First-principles data

transition-state theory on HSE06-D3(BJ)//r2SCAN+rVV10 predicts that the reaction H* + H* → H2(g) (recombinative desorption) at neighbouring atoms of two dimers in one row (Si-H and Si-H) on H/Si(001)-(2×1) with ε∥ = +1.5% (2.44 nm² cell) (remark: r2SCAN+rVV10 missed its lab check on barriers) has a log k (base 10, s⁻¹), 400 °C of -3.1, a log k (base 10, s⁻¹), 600 °C of 0.9, a log k (base 10, s⁻¹), 800 °C of 3.3 and a log k (base 10, s⁻¹), 1000 °C of 5.0.